Simulation summary

Crystal, Space group, Functional, DOS within ~0.2 eV of EF [states/eV per atom], Spin polarization near the Fermi level [%], Maximum spin magnetic moment on a single atom [μB]
NdRhSi₃, I4mm, PBEsol+U, 0.324, 2.47, 2.872